Computed values

Compound  Symmetry  System  Theory  Remark  Result
Zr2TiHfO8  Imm2  -  TM  -  theoretical energy band gap 2.71 eV
Te3SeO8  C2  at 8 GPa  HSE06  -  distance from Se to its farthest first-shell neighbor 1.683 Å; relative change in volume ΔV/V0 -14.54 %
tetragonal Li₄PoTe  #123  -  optPBE-vdW  -  volume per atom 24.2 Å³/atom
monoclinic Br₆Cs₂FrI₃  #12  in the unit cell of FrCs₂I₃Cl₆  r2SCAN  -  theoretical lowest direct band-gap energy E_dir 2.067 eV
trigonal Al₂As₂InSb  #156  -  PBEsol  -  volume per atom 26.8 Å³/atom
rhombohedral Ge₇Si₃  #160  -  r2SCAN+SOC  -  CBM effective mass 0.23 m0
Ba2As  Fm-3m  -  r2SCAN-L  -  ΔEf -1.03 eV atom⁻¹
rhombohedral gold bismuth sulfide (AuBiS₂)  #166  -0.75% (0001) biaxial strain  r2SCAN  -  (0001) out-of-plane strain 0.521 %
rhombohedral In₄NP₃  #160  -  HSE06  doubtful: it includes the strain energy of another functional's geometry  ΔEf -0.09 eV atom⁻¹
TiV2Sn  Ama2  -  SevenNet-0 (machine-learned potential)  without LO-TO splitting  ω_max(Γ) 234 cm^-1
Rb3InP2  Ibam  -  r2SCAN  -  lowest optical phonon frequency at Γ (imaginary shown as negative) 42.14 cm^-1
Co2Ni4Pt3  C2/m  -  PBEsol+DMFT  -  maximum dynamically screened moment of a d shell in the paramagnetic state 1.491 μB; instantaneous d-shell moment (maximum over sites) 1.851 μB; quasi-particle mass in units of the bare band mass 3.023
orthorhombic calcium lanthanum nickel silicide (CaLaNi₂Si₄)  #38  +2% (100) biaxial strain  LDA  -  density of states within about 0.2 eV of the Fermi energy 0.441 states/eV per atom
trigonal intermetallic Ti₂NiAl₃  #156  in the unit cell of Ti₂AgAl₃  PBEsol  without LO-TO splitting  ω_max(Γ) 274 cm^-1
Al3As2N  Cmc21  -  HSE06  -  theoretical energy band gap 2.29 eV
rhombohedral cadmium lead fluoride (CdPbF₆)  #148  in the unit cell of MgPbF₆  HSE06  -  theoretical energy band gap 4.53 eV